{"compound": "Pt2NiAg3", "space_group": "C2/m", "method": "r²SCAN+rVV10", "energy of formation [eV per atom]": 0.04}
{"compound": "CsAlSe3", "space_group": "Cc", "method": "HSE06", "lattice constant a [Å]": 8.359, "lattice constant b [Å]": 13.34, "lattice constant c [Å]": 6.808, "density [g/cm³]": 3.775, "mean distance to the nearest neighbour [Å]": 2.641, "β of the conventional cell [°]": 113.1}
{"compound": "HfTi7N8O4", "space_group": "Imm2", "method": "r2SCAN", "remark": "doubtful", "mean electron mass [electron masses]": 0.33}
{"compound": "TiV2TaC4", "space_group": "P2/m", "method": "BEEF-vdW", "density of states within about 0.2 eV of the Fermi level [states/eV per atom]": 0.467}
{"compound": "CuMoSe4", "space_group": "P1", "system": "67% unlike-species pairs, P1 ordering", "method": "HSE06", "remark": "doubtful: it includes the strain energy of another functional's geometry", "energy of formation [eV per atom]": -0.11}
{"compound": "Si5C3", "space_group": "P-4m2", "system": "at 1.5 GPa", "method": "N12", "remark": "doubtful", "density of states within about 0.2 eV of the Fermi level [states/eV per atom]": 0.260}
{"compound": "ZrSiS4", "space_group": "I4_1/amd", "method": "SevenNet-0 (machine-learned potential)", "bulk modulus [GPa]": 73}
{"compound": "ordered TaW4.5Mo0.5", "space_group": "P-3m1", "system": "+0.8% biaxial strain parallel to (11-20)", "method": "r2SCAN", "lattice constant a [Å]": 4.522, "lattice constant c [Å]": 11.17, "density [g/cm³]": 17.87, "mean distance to the nearest neighbour [Å]": 2.749, "shortest distance from Mo to its first shell of neighbours [Å]": 2.744, "longest distance from Mo to its first shell of neighbours [Å]": 2.773}
{"compound": "Ti2RhNiAg2Al2", "space_group": "P-4m2", "method": "HSE06", "density of states within about 0.4 eV of the Fermi level [states/eV per atom]": 0.482}
{"compound": "Ba2Ca4TiO8", "space_group": "I4/mmm", "method": "r2SCAN", "density [g/cm³]": 4.106, "mean distance to the nearest neighbour [Å]": 2.272, "lattice constant a [Å]": 6.994, "lattice constant c [Å]": 10.10, "mean distance from the Ca site to its 6 nearest neighbours [Å]": 2.515}
{"compound": "Mo4Au3O12", "space_group": "Im-3", "method": "SOGGA", "density of states within about 0.4 eV of the Fermi level [states/eV per atom]": 0.301}
{"compound": "ordered In0.875Al0.125P", "space_group": "Pmm2", "method": "OFR2", "remark": "doubtful: it includes the strain energy of another functional's geometry", "energy of formation [eV per atom]": 0.03}
{"compound": "Ag3VSe4", "space_group": "Ima2", "method": "r2SCAN", "remark": "doubtful: it includes the strain energy of another functional's geometry", "energy of formation [eV per atom]": -0.25}
{"compound": "NbMn2S6", "space_group": "C2/m", "method": "rVV10", "bulk modulus [GPa]": 42}
{"compound": "Nb4Mn4Ni4Al3Ga", "space_group": "P-43m", "method": "TM", "remark": "doubtful: the cell isn't fully relaxed", "energy of formation [eV per atom]": -0.27}
{"compound": "YbSb2O4I", "space_group": "P4/mmm", "method": "r2SCAN", "density [g/cm³]": 7.607, "mean distance to the nearest neighbour [Å]": 2.304, "lattice constant a [Å]": 3.753, "lattice constant c [Å]": 9.413, "mean distance from the Sb site to its 4 nearest neighbours [Å]": 2.085}